Calculated properties

Q: What does DFT-PBEsol give for Mo diffusion along the symmetric tilt grain boundary of hcp Ru with boundary plane (10-13) and tilt axis [1-210] (remark: the same calculation in r2SCAN missed its lab check)?
A: The E_segr vs the solute in its ground-state site in bulk Ru (<0 = bound) is -0.28 eV.